{"compound": "monoclinic Ti6Ir2N", "space_group": "C2/m, No. 12", "method": "r2SCAN meta-GGA", "CIELAB lightness": 75, "redness (a*)": 2, "b*": 5, "metric chroma C*ab": 6}